When N2O(ads) → N2(ads) + O(ads) on Mo(110) at an O precoverage of 10.7 nm⁻² (cell cross-section 1.12 nm^2) is calculated with rev-vdW-DF2 (remark: this method missed its lab check on clean surfaces' barriers; the layer has a lower arrangement that the search missed; the layer rearranges into a higher form than its reference, and a lower one may exist), the Ea,rev (from separately adsorbed products) is 3.13 eV and the apparent activation energy relative to the gas-phase reactant is -1.59 eV. When the reaction RuCl2* → RuCl* + Cl* on Ru/Si-terminated CsCl-type RuSi(110) precovered with 14.4 Si per nm² (cell cross-section 0.97 nm^2) is calculated with RPBE//rev-vdW-DF2 (remark: an adsorbed state may be short-lived; the surface itself rearranges; the saddle has no imaginary mode on a rigid slab; a lower path, on which other bonds change too, may exist), the Ea,rev (from separately adsorbed products) is 1.02 eV.